DFT results

We ran r2SCAN+rVV10 on YBiS3 (yttrium bismuth sulfide) in P21/m (temperature: 300 K) and found that its lattice thermal conductivity (a) is 3.7 W/(m K), its lattice thermal conductivity (b) is 6.1 W/(m K) and its lattice thermal conductivity (c) is 0.89 W/(m K).
When thorium oxytelluride in P4/nmm (temperature: 300 K) is calculated with r2SCAN+rVV10, the lattice thermal conductivity is 5.3 W/(m K), the isotopically pure lattice thermal conductivity is 5.5 W/(m K), the lattice thermal conductivity in 100 nm grains is 4.0 W/(m K), the lattice thermal diffusivity is 3.1 mm²/s, the isochoric heat capacity is 1.74 MJ/(m³ K) and the heat capacity weighted anharmonic linewidth percent of frequency is 1.7.
When melilite-type Ba2CoGe2O7 (temperature: 600 K) is calculated with r2SCAN+U, the lattice thermal conductivity (a) is 1.4 W/(m K), the lattice thermal conductivity (b) is 1.4 W/(m K) and the lattice thermal conductivity (c) is 1.1 W/(m K).
When half-Heusler ZrIrAs (temperature: 600 K) is calculated with r2SCAN, the lattice thermal conductivity is 6.0 W/(m K), the isotopically pure lattice thermal conductivity is 6.0 W/(m K), the lattice thermal conductivity in 100 nm grains is 4.1 W/(m K), the lattice thermal diffusivity is 2.8 mm²/s, the isochoric heat capacity is 2.13 MJ/(m³ K) and the heat capacity weighted anharmonic linewidth percent of frequency is 1.2.
When Ag3VTe4 (silver vanadium telluride) in P-43m (temperature: 300 K) is calculated with r2SCAN+rVV10, the lattice thermal conductivity is 1.8 W/(m K), the isotopically pure lattice thermal conductivity is 1.8 W/(m K), the lattice thermal conductivity in 100 nm grains is 1.1 W/(m K), the lattice thermal diffusivity is 1.4 mm²/s, the isochoric heat capacity is 1.27 MJ/(m³ K) and the heat capacity weighted anharmonic linewidth percent of frequency is 2.3.
We ran r2SCAN on magnesium germanium nitride in Cm (temperature: 300 K) and found that its lattice thermal conductivity is 62 W/(m K), its isotopically pure lattice thermal conductivity is 70 W/(m K), its lattice thermal conductivity in 100 nm grains is 26 W/(m K), its lattice thermal diffusivity is 26 mm²/s, its isochoric heat capacity is 2.41 MJ/(m³ K) and its heat capacity weighted anharmonic linewidth percent of frequency is 0.41.
We ran r2SCAN on GaRuSbO6 in P42nm (at 600 K) and found that its lattice thermal conductivity is 13 W/(m K), its isotopically pure lattice thermal conductivity is 13 W/(m K), its lattice thermal conductivity in 100 nm grains is 8.7 W/(m K), its lattice thermal diffusivity is 3.7 mm²/s, its isochoric heat capacity is 3.51 MJ/(m³ K) and its heat capacity weighted anharmonic linewidth percent of frequency is 1.9.
We ran r2SCAN+U on Mn2FeCr3O8 (manganese iron chromium oxide) in R-3m (temperature: 600 K) and found that its lattice thermal conductivity is 11 W/(m K), its isotopically pure lattice thermal conductivity is 11 W/(m K), its lattice thermal conductivity in 100 nm grains is 6.8 W/(m K), its lattice thermal diffusivity is 3.2 mm²/s, its isochoric heat capacity is 3.53 MJ/(m³ K) and its heat capacity weighted anharmonic linewidth percent of frequency is 1.9.
When Ca2Ag3RuO6 (calcium silver ruthenium oxide) in C2/m (temperature: 600 K) is calculated with r2SCAN, the lattice thermal conductivity (a) is 2.5 W/(m K), the lattice thermal conductivity (b) is 2.5 W/(m K) and the lattice thermal conductivity (c) is 3.8 W/(m K).
When Ca5CoO6 (calcium cobalt oxide) in C2/m (temperature: 300 K) is calculated with r2SCAN+U, the lattice thermal conductivity (a) is 3.8 W/(m K), the lattice thermal conductivity (b) is 4.1 W/(m K) and the lattice thermal conductivity (c) is 3.8 W/(m K).
When AgZnAsS3 in Cc (temperature: 300 K) is calculated with r2SCAN, the lattice thermal conductivity is 0.68 W/(m K), the isotopically pure lattice thermal conductivity is 0.69 W/(m K), the lattice thermal conductivity in 100 nm grains is 0.52 W/(m K), the lattice thermal diffusivity is 0.38 mm²/s, the isochoric heat capacity is 1.82 MJ/(m³ K) and the heat capacity weighted anharmonic linewidth percent of frequency is 5.9.
We ran r2SCAN+rVV10 on InS in C2/m (at 600 K) and found that its lattice thermal conductivity (a) is 3.8 W/(m K), its lattice thermal conductivity (b) is 2.9 W/(m K) and its lattice thermal conductivity (c) is 1.2 W/(m K).